DFT results

tungsten silicide in No. 139, native Si interstitial / RPBE (remark: the same calculation in r2SCAN missed its lab check on diffusion in compounds; may not be converged with the cell's size) / activation energy of diffusion, formation plus migration (in the basal plane, stoichiometric crystal at 300 °C): 6.03 eV / activation energy of diffusion, formation plus migration (along c, stoichiometric crystal at 300 °C): 7.73 eV